We ran HISS+SOC on AgBiOTe (space group No. 129) and found that its calculated smallest direct gap is 0.674 eV.
We ran PBE0 on Ca2AuP (space group R3m) and found that its calculated smallest direct gap is 1.726 eV.
When YSc2InN4 (space group No. 139) (-1% uniaxial strain along [110]) is calculated with DD-RSH-CAM, the calculated smallest direct gap is 1.840 eV.
We ran HSE06 hybrid DFT on AgZnSbO4 (space group No. 82) and found that its calculated smallest direct gap is 2.463 eV and its hole mass (harmonic mean over directions) is 3.331 m_e.
When FrAu3S2 (space group No. 164) (on the lattice of FrAg3S2) is calculated with DFT (PBEsol), the calculated smallest direct gap is 1.535 eV.
We ran vdW-DF2 on MgAcGeBr (space group No. 166) and found that its calculated smallest direct gap is 1.109 eV.
We ran HSEsol on pyrochlore Lu2Ti2O7 (space group No. 227) and found that its calculated smallest direct gap is 4.301 eV.
When SrC2 (space group No. 136) is calculated with rVV10, the calculated smallest direct gap is 2.481 eV.